First-principles data

PBE0-D3(BJ)//ωB97X-D3(BJ) run on electron-induced dipolar dissociation of gaseous Si(SiCl3)Cl2 into SiCl2⁺ and SiCl3⁻ (remark: not checked against measurements) finished: thermodynamic threshold energy at 0 K = 8.35 eV
RPBE//r²SCAN+rVV10 run on adsorbate-free m-HfO2(-111), etch step ClF3(g) → ClF (on 1 O) + 2 F (each on 1 Hf) (ClF3 breaking its Cl-F bond), lateral cell area of 1.31 nm² (remark: not checked against measurements) finished: E_ads of the reactant prior to reaction (more negative = stronger binding) = -0.28 eV, energy of the product relative to the separated reactants = -2.47 eV